Calculated properties

* VSnS3Se (space group P3m1): DFT (LDA) (remark: doubtful: it includes the strain energy of another functional's geometry) E_f -0.43 eV atom⁻¹
* CdHgZn2S3Se (space group Cm): DFT-HSE06 calculated E_gap 1.78 eV
* trigonal In₂Al₄As₃Sb₃ (space group P3m1): r²SCANh calculated Eg^dir 0.643 eV
* cinnabar (HgS) (space group P3221), at 0.5 GPa: PBEsol+D3(BJ) directional harmonic mean hole mass ⟨1/mh*⟩⁻¹ 1.184 m₀
* cubic YTiCl₆ (space group Fm3̄m): DFT (LDA) DOS within ~0.2 eV of EF 0.674 states/eV per atom, DOS spin polarization near EF 99.59 %, max. atomic spin moment ms 0.751 μB
* Y2Cu2In (space group P4/mbm), +0.8% uniaxial strain along [110]: SG4 DOS within ~0.2 eV of EF 0.781 states/eV per atom, elastic strain energy 0.332 meV/atom, uniaxial stress (+ tensile, − compressive) 0.664 GPa
* monoclinic YLuGe₂O₇ (space group C2): DFT-PBEsol directional harmonic mean hole mass ⟨1/mh*⟩⁻¹ 2.086 m₀
* SrSiCl6 (space group Fm-3m): GLLB-SC average electron effective mass 0.58 m₀
* D022 NbAl3 (space group I4/mmm): DFT-PBEsol E_f -0.43 eV atom⁻¹
* tetragonal SrMgAg₅ (space group I4̄m2), +0.5% biaxial strain in the (001) plane: PET-MAD-S 1.6 (machine-learned potential) elastic strain energy 0.419 meV/atom, average in-plane stress (tensile positive) 0.644 GPa
* trigonal Rh₅Co (space group P3̄m1), +0.5% biaxial strain in the (0001) plane: DFT-r2SCAN net spin moment 0.46 Bohr magnetons per atom
* orthorhombic VCo₅Ga₆ (space group Immm), +3% biaxial strain in the (010) plane: MS-PBEl net spin moment 0.35 Bohr magnetons per atom